Calculated properties

formula & symmetry & case & method & remark & calculated band gap [eV] \\
\hline
ScAsSe & Pnma & (001) surface, 18.1 Å film & PBEsol & doubtful: the gap is so narrow that the bands may be crossed or inverted & 0.14 \\
trigonal ScCuSe$_{2}$ & P3m1 & (11$\bar{2}$0) facet, 3.9-Å-thick slab & HSE06 & - & 2.40 \\
rhombohedral LaY$_{4}$Al$_{2}$ & R$\bar{3}$m & (10$\bar{1}$1) facet, 13.5-Å-thick slab & HISS & - & 0.00 \\
rhombohedral HfZr$_{2}$NbN$_{4}$ & R3m & (11$\bar{2}$0) facet, 7.9-Å-thick slab & HSE06 & - & 0.00 \\